Calculated properties

Compound; Space group; System; Theory; Remark; Result
O vacancy near the interface of SiO₂-on-Si(001) (structure model 3); -; 0.9 Å into the Si from interface 1, total charge 0, reaction: Si-Si + H2O → Si-OH + H-Si; r²SCAN + transition-state theory with a kT/h prefactor; "one path at one site in one model; the bonds that change differ from those named; the reactants have a lower arrangement; not checked against measurements"; "log10 of the zero-point-corrected forward rate per second (at 125 °C) 9.4; log10 of the zero-point-corrected forward rate per second (at 400 °C) 11.1"
SiO₂/Si₀.₂₅Ge₀.₇₅(001) stack (unstrained substrate); -; "O atom (bonded to 2 Si at 1.64 to 1.65 Å with an angle of 157°; 3.5 Å from the defect's centre; 1.8 Å into the amorphous SiO2 from the interface) at a Ge dangling bond (backed by two Ge and one Si) (charge 0; spin moment 1 μB; 0.5 Å into the Si0.25Ge0.75 from the interface) in a stack"; PBEsol ΔSCF on HSE06 geometries; "atoms' shifts narrowly missed their lab check; one small model of the interface; the alloy is an ordered stand-in"; "initial-state part of the O 1s shift (relative to the same atom without the defect) -0.03 eV; final-state (screening) part of the O 1s shift (relative to the same atom without the defect) -0.03 eV"
amorphous SiO₂ surface model (OH coverage = 4.1 nm⁻²); -; "band of the Si-O stretch of OH bonded to Mo and Si (mixed with the Si-O stretch of OH bonded to Si; one mode per cell) at the reacting site before the step O-H* + O-MoOCl3* → (O)2MoOCl2* + HCl (earlier: MoOCl4 binds at O-H and loses Cl as HCl), 1.5 nm² cell"; rev-vdW-DF2; "not checked against measurements; one small patch, and a learned potential made the glass"; infrared intensity (per cell, field normal to the surface) 28 km/mol
cubic ruthenium; Fm-3m, #225; in shear on (111) along [-1-12], other stresses relaxed; DFT-PBEsol; past the first instability in r2SCAN; true shear stress (at 28% shear strain) 32.2 GPa
a-In–Ga–Zn–O with cation ratio In:Ga:Zn = 1:4:1; -; "O atom (of a hydroxyl; neighbours Ga at 1.91 Å (which has 5 O), In at 2.22 Å (5 O), Ga at 2.30 Å (5 O); H at 1.022 Å; 1.02 Å from the defect) at interstitial H (charge +1; as a hydroxyl; nearest metals Ga at 2.3 Å, In at 2.5 Å, In at 2.5 Å, Ga at 2.6 Å and Ga at 2.8 Å)"; r²SCAN with a full core hole; "such values missed their lab check; a learned potential made the glass"; "shift of the onset of the O K-edge absorption (relative to the same atom without the defect) 1.49 eV; shift of the centroid of the O K-edge absorption (relative to the same atom without the defect) 0.83 eV"
HZO; Pc, #7; Y substitutional on Zr, polar orthorhombic phase, Hf and Zr in alternate (001) planes, charge 0, spin 1/2, about C1 symmetry, nucleus: Hf with 7 O at 2.03 to 2.28 Å, 4.53 Å from the atom with the most spin; PBEsol on HSE06 geometries; a lower, rearranged state exists; net spin on the atom (in its Voronoi cell) 0.000 electrons
AlN:Zn,Si (16.7 and 16.7 cat%, respectively), layered hexagonal structure with the layers fixed flat; -; clamped to the wurtzite phase's (0001) plane at +2% biaxial strain, one quasi-random Al32Zn8Si8N48 cell; r²SCAN+rVV10; not checked against measurements; energy relative to the wurtzite film 382.0 meV per formula unit
hafnon (hafnium silicate); -; antisite Si on the Hf sublattice adjacent to antisite Si on the Hf sublattice, charge +2, spin 1, about C1 symmetry, nucleus: Si with 4 O at 1.60 to 1.68 Å, part of the defect, 3.99 Å from the atom with the most spin; DFT-HSE06; -; net spin on the atom (in its Voronoi cell) 0.000 electrons